DFT results

Within PBEsol, LuScY2O6 (space group Cm) (remark: doubtful: the cell and its end members may not have kept one structure) is found to have an energy of mixing ΔE_mix (reference states: ScYO3 and LuYO3, both in space group Cm) of 23.39 meV/atom.